Simulation summary

Formula  Space group  Case  Method  Remark  Result
NaNdZr2O6  Fm-3m  at p = 20 GPa  LAK  -  density of states within about 0.2 eV of the Fermi level 0.823 states/eV per atom; spin polarisation near the Fermi level 92.78 %; largest spin moment on one atom 2.924 μB
Ag6InSn  P4/mmm  -  r2SCAN  -  formation energy 0.0 eV/atom
InGaAlSb3  Imm2  under biaxial strain of -1% in the (100) plane  PBEsol  without LO-TO splitting  highest zone-center phonon frequency 318 cm-1
Ni3B (trinickel boride)  Pnma  +1.2% strain applied along the [010] axis  LDA  -  density of states within about 0.4 eV of the Fermi level 0.882 states/eV per atom